Calculated properties

tetragonal MnNi5Ga4 (space group P4/mmm) was studied in SOGGA, where its theoretical band gap equals 0.00 eV. Within optPBE-vdW, rhombohedral Nb2Ta5 (space group R-3m) is found to have a theoretical band gap of 0.00 eV. tetragonal Ti2FeIr2PdTl2 (space group P-4m2) (at the lattice parameters of Ti2FeIr2PdAl2) was studied in GGA-PBEsol, where its theoretical band gap equals 0.00 eV. orthorhombic HfZrV6Ge4 (space group Amm2) ((001)-plane biaxial strain: -1.2%) was studied in HISS, where its theoretical band gap equals 0.00 eV.